First-principles data

Formula & Space group & System & Theory & Remark & Result \\
\hline
hexagonal La$_2$O$_3$ & #164 & H-H pair (H$_{i}$–H$_{i}$), most favourable atomic arrangement for each defect charge & r2SCAN & the pair may not be bound; not checked against measurements & lowest eigenvalue of the elastic dipole tensor in charge state -2, with the Fermi level at the VBM (positive for lattice expansion) 0.6 eV; elastic dipole tensor, middle principal component, q = -2, E$_F$ at VBM, positive if the defect expands the lattice 10.9 eV; maximum principal elastic dipole, charge -2, E$_F$ − E$_{VBM}$ = 0 (positive for expansion) 12.3 eV \\
reduced-density amorphous InGaZnO$_4$ (ρ = 5.24 g cm⁻³) & - & Ga atom (bonded to 4 O at 1.83 to 1.90 Å), defect-free quenched configuration #8 & r2SCAN & such values missed their lab check; a learned potential made the glass; the sign means little, as η is near 1 & C_Q(⁷¹Ga) -13.9 MHz; EFG asymmetry parameter η 0.93 \\
surface reaction Al(CH$_3$)$_2$Cl$_2$* + TiCl$_3$* → Ti(CH$_3$)Cl$_3$* + Al(CH$_3$)Cl$_2$* on the Al-terminated γ-TiAl(110) surface & - & - & rev-vdW-DF2 & the saddle is only one stage's, and another may be higher; DFT didn't follow the whole path; the saddle is mainly another motion than the bond's breaking & Al–C distance in the transition state, breaking bond 2.05 Å; C-Ti bond length in the transition state (forming bond) 2.48 Å; imaginary frequency of the transition state (magnitude, rigid slab) 55 1/cm; transition-state net Bader charge of the adsorbate -1.83 e; zero-point energy correction to the forward activation energy 0.02 eV \\
CHCO* → CHC* + O* on Ru(0001) with 11.8 × 10¹⁴ O atoms/cm² present beforehand & - & surface cell area 1.02 nm² & r2SCAN+rVV10//rev-vdW-DF2 & the same calculation in rev-vdW-DF2 missed its lab check on clean surfaces' barriers & reverse reaction barrier with respect to separately adsorbed products 1.89 eV; change in transition-state energy from the clean surface, with both energies relative to the gas 2.54 eV \\